TiNbMoCu [No. 216] (biaxial ε_∥ = -1%, (001) plane) was studied in PET-MAD-S 1.6 (machine-learned potential) (remark: without LO-TO splitting), where its highest-frequency Γ mode without LO–TO splitting equals 239 cm⁻¹.
Cu₂HfAs₂ [No. 164] was studied in SG4 (remark: without LO-TO splitting), where its highest-frequency Γ mode without LO–TO splitting equals 242 cm⁻¹.
KBr₂ [No. 12] (biaxial ε_∥ = +4.5%, (100) plane) was studied in r²SCAN (remark: without LO-TO splitting), where its highest-frequency Γ mode without LO–TO splitting equals 198 cm⁻¹.
K2PtS2 [Cmc21] (at 1 GPa) was studied in r²SCAN (remark: without LO-TO splitting), where its highest-frequency Γ mode without LO–TO splitting equals 357 cm⁻¹.